Calculated properties

β-Si$_{3}$N$_{4}$(10$\bar{1}$0) carrying NH$_{2}$ at 4.5 per nm² and NH at 4.5 per nm², with 1.5 NH$_{2}$ per nm² converted to Cl, reaction NH2(surface) + 1/2 Cl2(g) → Cl(surface) + 1/2 N2(g) + H2(g), surface area of 1.32 nm² per cell; RPBE//r²SCAN+rVV10 (remark: not checked against measurements); coverage-averaged reaction energy, 0 → this coverage -0.41 eV
Cu diffusion along the coincidence interface of Ru(0001) with N-terminated TiN(111), matched at 16:13 surface cells, rotated by 13.9°, TiN strained by 0.3% and 0.3%; r²SCAN (remark: this method missed its lab check; an idealized interface); excess energy of Cu on a substitutional site over the most favorable Cu configuration there 0.00 eV
near-interface In_Al in an a-Al$_{2}$O$_{3}$/a-InGaZn$_{4}$O$_{7}$ stack, 0.3 Å into the amorphous Al2O3 from interface 2, at a site bonded to 4 O, Fermi level at the VBM of amorphous InGaZn4O7, against tetragonal In and fcc Al; HISS (remark: one site in one model; a hybrid's energy for a metal is a doubtful reference; not checked against measurements); E$_{f}$ (q = 0) 4.75 eV
freestanding Hf$_{0.5}$Zr$_{0.5}$O$_{2}$ membrane with (101) faces and 8 cation layers, derived from the centrosymmetric Pbcn polymorph, indices in the a, b, c = 4.9, 5.7, 5.2 Å setting, Hf/Zr alternating plane by plane, after adsorption of 3 H$_{2}$O per side per 41 Å² cell; PBEsol on r²SCAN+rVV10 geometries (remark: the same calculation in r2SCAN+rVV10 missed its lab check); surface energy (mean of both faces, relative to the crystal and free H2O at 0 K) -0.15 J m-2
Si0.5Ge0.5(100)-(2×1), with one H on each dimer atom, then modified (added O: 6.5 per nm²), recoil ejection of O from the surface, kick along the outward normal to the O atom, which has 2 O-Si bonds to the surface and lies 1.21 Å below the highest atom, 1.22 nm² cell at 0 K; RPBE on r²SCAN geometries (remark: not checked against measurements); E$_{removal}$ (neutral O to infinite separation, unrelaxed) 8.36 eV
CH3CHOH adsorbed on Mo(110) precovered with 2.3 (EtCp) per nm², 1.75 nm² cell; r²SCAN+rVV10//rev-vdW-DF2 (remark: the same calculation in rev-vdW-DF2 missed its lab check on clean surfaces); reaction energy to form it from the gases CH$_{4}$, H$_{2}$O and H$_{2}$ 1.45 eV
bixbyite Sc$_{2}$O$_{3}$, nearest-neighbor F$_\text{O}$–F$_\text{O}$ pair, charge 0, atom: F with 3 Sc at 2.06 to 2.21 Å, 1 F at 2.35 Å and 2 O at 2.39 to 2.62 Å, part of the defect; r²SCAN; ground-state q$_{Bader}$(F) -0.83 e
Re–Ir pair (neutral atoms, isolated), lowest electronic state found, head-on collision, vs. center-of-mass energy; scalar-relativistic MP2 (remark: not checked against measurements; lacks spin-orbit coupling, which matters here); closest-approach distance at 30 eV 1.429 Å
reaction Ru(EtCp)2* → Ru(cyclo[C(CHCH3)CHCHCHCH])(EtCp)* + H* on Al-terminated RuAl(100) precovered with 2.5 CH3 per nm², in-plane cell area 1.61 nm²; r²SCAN+rVV10//rev-vdW-DF2 (remark: the same calculation in rev-vdW-DF2 missed its lab check on clean surfaces' barriers); intrinsic activation energy of the surface step, from the adsorbed reactant 1.35 eV; change in transition-state energy from the clean surface, with both energies relative to the gas -0.22 eV
M-phase (P21/c) Hf$_{0.5}$Zr$_{0.5}$O$_{2}$ (111) film with 6 layers of metal ions and vacuum on both sides, Hf and Zr in alternate planes, bare, doped with 1 Ge for Hf per 49 Å² cell, dopants in the second cation layer; PBEsol on r²SCAN+rVV10 geometries (remark: not checked against measurements); solution energy (rutile GeO$_{2}$ consumed, monoclinic HfO$_{2}$ formed) 0.635 eV per Ge; change in E$_{vac}$(dopant side) − E$_{vac}$(far side) due to doping 0.12 eV
aluminum nitride AlN, Sr$_\text{Al}$, charge state -1; PBEsol (partly with r²SCAN force constants) + T-matrix (remark: not checked against measurements; the defect's scattering is probably a little low; a charged defect's resonance can depend on the cell's size); lowest frequency of resonant phonon scattering, identified from phase shifts, sharp or broad 3.1 THz
non-crystalline In–Ga–Zn oxide with [In]:[Ga]:[Zn] = 1:3:6, 14 non-hydroxyl O atoms (those within 4 Å of the defect) at interstitial H (charge +1; as a hydroxyl; nearest metals Ga at 2.4 Å, Ga at 2.5 Å, Zn at 2.6 Å, Zn at 2.7 Å and Ga at 2.9 Å); r²SCAN (remark: not checked against measurements; a learned potential made the glass; without the cell's charged background, about 0.2 eV higher per unit of positive charge); mean initial-state ΔE$_{B}$(O 1s) relative to the same atoms with no defect 0.21 eV